Calculated properties

1. reaction Ru(hfac)* + O* → Ru(CF3C(O)CC(CF3)O)* + OH* on Ru(0001), hfac: hexafluoroacetylacetonate: harmonic transition-state theory on RPBE//rev-vdW-DF2 (remark: the barrier may be far too high, as the path may not begin at the reactant's lowest pose) log10 of the forward rate constant in site⁻¹ s⁻¹ at 200 °C and unit coverages 0.5, log10 of the forward rate constant in site⁻¹ s⁻¹ at 300 °C and unit coverages 2.8, log10 of the forward rate constant in site⁻¹ s⁻¹ at 400 °C and unit coverages 4.4, log10 of the reverse rate coefficient in s⁻¹ per surface site at 300 °C, for unit coverages of the reacting species 4.9